DFT results

compound, symmetry, method, magnetic moment [μ_B/atom]
Y2ErAuZn2, P-3m1, r²SCAN, 0.47